Calculated properties

YSc2Cu intermetallic (Cmcm, #63), (110) surface, 4.2 Å film; mBEEF (remark: doubtful: it includes the strain energy of another functional's geometry); surface energy: 1.3 J/m²
Al6P4AsSb (Pm, #6), neutral native arsenic interstitial, 48-atom cell, from the pure elements; DFT (r2SCAN); formation energy: 3.3 eV